Simulation summary

With r2SCAN meta-GGA, we obtain for a chemically disordered alloy of Y2.167Dy0.833Co2Ge4 (space group C2/m, monoclinic) a site-averaged magnitude of the Co atomic-sphere spin moment m_s (4f moments neglected) of 1.20 μ_B.
Calculations on a random alloy of Y0.5Pr0.5VO3 (space group Pnma) with r²SCAN+U yield a site-averaged magnitude of the V atomic-sphere spin moment m_s (4f moments neglected) of 1.51 μ_B.